Computed values

SevenNet-l3i5 (machine-learned potential) run on Hf3Zr3O2 (P321), 1 + 1 superlattice finished: bulk modulus K = 128 GPa
PET-OMAD-S (machine-learned potential) run on B2 KCl finished: bulk modulus K = 21 GPa; vs expt.: bulk modulus 28.7 GPa (8-coordinate, high-pressure phase)